compound, case, functional, remark, internal electric field along the film normal (positive along the polarization) [MV/cm]
a shorted capacitor of polar (Pca21) Hf0.5Zr0.5O2 (001) between W(110) electrodes, "8 cation planes thick, ordered alloy, bcc W strained to fit the film, abrupt single-domain model, polarization counted from cubic fluorite, with Sc in place of all the outermost cations and 1/2 O removed for each outermost cation at its top interface, polarized toward the top interface", PBEsol on r2SCAN+rVV10 geometries, not checked against measurements; the film became distorted at an interface, -3.0